hydroxylated (101) face of α-cristobalite SiO2 with 4.9 OH nm⁻² present as single silanols, band of the Si-O stretch of OH bonded to Si (mixed with the bend of OH bonded to Si; motion of the slab's own bonds; 6 modes per cell) at the reacting site after the step Hf-O-H* + TiCl4 → Hf-O-TiCl3* + HCl (earlier: HfCl4 binds at O-H and loses Cl as HCl, then H2O replaces the grafted group's Cl with OH, releasing HCl (three times)), 1.6 nm² cell by rev-vdW-DF2 (remark: the product may have lower forms) => average length of the stretching bonds 1.631 Å